W$_3$MoGe$_4$Si$_4$ (space group P4mm, No. 99), neutral Ge monovacancy (V$_{\mathrm{Ge}}$) (next to 1 Mo, 5 Si and 4 W), supercell of 48 atoms
functional: r2SCAN
average outward movement of the atoms coordinating the defect site: -0.064 angstrom
maximum change in position of a host atom: 0.243 angstrom